DFT results

When HgAs2 in P-3m1 is calculated with HSE06 + spin-orbit coupling, the undoped conductivity over relaxation time (300 K) is 0.023 ×10¹⁸ per Ω m s, the undoped conductivity over relaxation time (600 K) is 0.79 ×10¹⁸ per Ω m s and the undoped conductivity over relaxation time (900 K) is 3.3 ×10¹⁸ per Ω m s. When monoclinic Cr1 Se4 Te1 in P2/m, #10 (temperature: 600 K) is calculated with r2SCAN+rVV10, the frequency below which heat is carried in 100 nm grains (50%) is 57 cm-1 and the frequency below which heat is carried in 100 nm grains (90%) is 116 cm-1. When monoclinic P2 S6 Sb1 Tl1 in P2₁, #4 is calculated with r2SCAN+rVV10 and r2SCAN (remark: signs depend on the cell's orientation), the piezoelectric stress coefficient (e14) is 0.12 C/m², the piezoelectric stress coefficient (e16) is -0.24 C/m², the piezoelectric stress coefficient (e21) is -0.34 C/m², the piezoelectric stress coefficient (e22) is -0.32 C/m², the piezoelectric stress coefficient (e23) is -0.15 C/m² and the piezoelectric stress coefficient (e25) is 0.05 C/m². We ran HSE06 + spin-orbit coupling on holes in orthorhombic Cd1 S1 Se4 Zn4 in Imm2, #44 and found that its Seebeck coefficient at 600 K (doping 1e+18 per cm³) is 606 μV/K, its Seebeck coefficient at 600 K (doping 1e+19 per cm³) is 409 μV/K, its Seebeck coefficient at 600 K (doping 1e+20 per cm³) is 222 μV/K and its Seebeck coefficient at 600 K (doping 1e+21 per cm³) is 88 μV/K. When monoclinic F5 In1 Mn1 in C2/c, #15 is calculated with r2SCAN+U and HSE06, the strongest infrared line is 540 cm-1, the strongest infrared line's intensity is 449 km/mol, the total infrared intensity is 1693 km/mol and the highest polar longitudinal frequency is 636 cm-1. We ran r2SCAN on Cu3PSe4 in Pmn21 and found that its highest phonon frequency is 380 cm-1, its highest longitudinal phonon frequency at gamma is 379 cm-1, its mean phonon frequency is 164 cm-1, its Debye temperature of the mean phonon frequency is 314 K, its widest phonon gap is 119 cm-1 and its zero point energy is 30.5 meV/atom. We ran r2SCAN+rVV10 on monoclinic Nb2 Ni1 S4 Se2 in C2/m, #12 (remark: without LO-TO splitting) and found that its top optical phonon is 393 cm⁻¹. We ran r2SCAN and r2SCAN+rVV10 on triclinic Au2 Ba1 Ge1 S1 Se3 in P1, #1 and found that its largest Pockels coefficient is 8.34 pm/V, its largest n3r is 153 pm/V and its largest n3r over the permittivity along the field is 10.5 pm/V.